Simulation summary

Within r2SCAN+U+rVV10 shifted to the HSE06 gap, CoVBr6 (C2/m) is found to have a refractive index at 589 nm at 3° to the c axis of 0.84, a refractive index at 589 nm nearly normal to the bc plane of 2.06 and an index of refraction along b at a wavelength of 589 nm of 2.68.
CaSnSe2 (P4/nmm) was studied in r2SCAN+rVV10 shifted to the HSE06 gap, where its index of refraction at 589 nm for light polarized perpendicular to the c-axis equals 4.86 and its refractive index at 589 nm for light polarized along c equals 3.47.
Na3LiTl4Br8 (R-3m) was studied in r2SCAN+rVV10 shifted to the HSE06 gap, where its index of refraction at 589 nm for light polarized perpendicular to the c-axis equals 2.05 and its refractive index at 589 nm for light polarized along c equals 2.15.
Within r2SCAN shifted to the HSE06 gap, Cu2CdSiTe2S2 (Fmm2) is found to have a refractive index along the a axis at 589 nm of 2.99, an index of refraction along b at a wavelength of 589 nm of 3.13 and a refractive index at 589 nm for light polarized along c of 3.21.
MgTe2O5 (Pbcn) was studied in r2SCAN shifted to the HSE06 gap, where its refractive index along the a axis at 589 nm equals 2.07, its index of refraction along b at a wavelength of 589 nm equals 2.13 and its refractive index at 589 nm for light polarized along c equals 2.17.
MnTl2KCl6 (P-1) was studied in r2SCAN+U+rVV10 shifted to the HSE06 gap, where its refractive index for 589 nm light polarised at an angle of 33° to the b-axis equals 1.78, its refractive index at 589 nm at 7° to the c axis equals 2.13 and its n (λ = 589 nm, E at 19° to a) equals 2.30.
Ca4Li2Si4O13 (P-1) was studied in r2SCAN shifted to the HSE06 gap, where its refractive index for 589 nm light polarised at an angle of 17° to the b-axis equals 1.64, its refractive index at 589 nm nearly normal to the bc plane equals 1.65 and its refractive index at 589 nm at 35° to the c axis equals 1.66.
Within r2SCAN+rVV10 shifted to the HSE06 gap, C8H16Au2N8Pt (P-1) is found to have a refractive index at 589 nm at 23° to the c axis of 1.79, a refractive index for 589 nm light polarised at an angle of 23° to the b-axis of 1.88 and a n (λ = 589 nm, E at 7° to a) of 2.35.